Task: estimate the PBE0-D3(BJ)//ωB97X-D3(BJ) result for dissociative electron ionisation of isolated CoCl2(PH3) (products: CoCl2, PH3⁺, 2 e⁻) (remark: not checked against measurements).
Answer: thermochemical threshold at 0 K 10.48 eV

Task: estimate the DFT (r2SCAN) result for Al [Fm-3m] ([11-2] shear on (111) at fixed hydrostatic p = 8 GPa, other σ_ij relaxed, σ and ε taken with respect to the unsheared state at p) (remark: not checked against measurements; in r2SCAN an instability sets in before the peak).
Answer: theoretical strength in shear τ_th (first local maximum of the Cauchy stress) 5.22 GPa and engineering shear strain at peak shear stress 17.5 %